First-principles data

Within r²SCAN, Ge on Hf's site near the interface of monoclinic HfO2(001) on amorphous SiO2 (0.5 Å into monoclinic HfO2 from interface 2, site bonded to 7 O) (remark: one site in one model; shallow levels aren't counted) is found to have a stable charge with the Fermi level at the VBM of monoclinic HfO2 of 2 e and a stable charge with the Fermi level at the CBM of monoclinic HfO2 of -2 e.